First-principles data

Within DFT (LDA), the point defect Sb_Si in TiSi2O6 (C222) (25% Sb) (remark: doubtful) is found to have a computed largest eigenvalue gap in the neighborhood of the Fermi level of 2.020 eV.